First-principles data

crystal & symmetry & system & functional & mean density of states in a window of roughly ±0.4 eV centred on EF [states/eV per atom] \\
\hline
Cu2HfSn4Zr & P4mm & neutral Zr vacancy, 32-atom supercell & hybrid DFT (HSE06) & 0.356 \\
N4TiZr3 & C2/m & - & AM05 & 0.375 \\
SbSc4Te3 & Cmmm & neutral Sc self-interstitial, 32-atom supercell & DFT (PBEsol) & 0.692 \\
GeSc2Te & R-3m & neutral interstitial O atom, 28-atom supercell & hybrid DFT (HSE06) & 0.116 \\
CuLaO3 & Imma & neutral O vacancy (5-fold site), 40-atom supercell & HSE12s & 0.103 \\
Ge2Ni2Pd & P1 & - & DFT (PBEsol) & 0.430 \\
Mg3Si2 & P4/mbm & As replacing Si, 1 in every 16 substituted & WC & 0.307 \\
Rh3Sc2Y & P4/mmm & Ir replacing Rh (13-fold site), 1 in every 12 substituted & hybrid DFT (HSE06) & 0.295 \\